- amorphous SiO2 with 4.1 OH per nm², band of the Si-O stretch of O bonded to Hf and Si (mixed with the symmetric Hf-O stretch of O bonded to Hf and Si; motion of the slab's own bonds; the higher in wavenumber of 2 such; one mode per cell) at the reacting site before the step (O)2HfCl2* + H2O → (O)2HfCl(OH)* + HCl (earlier: HfCl4 binds at O-H and loses Cl as HCl, then the grafted group loses Cl as HCl to another O-H), 1.5 nm² cell: HSE06-D3(BJ) (remark: one small patch, and a learned potential made the glass) average length of the bonds undergoing the stretching vibration 1.594 Å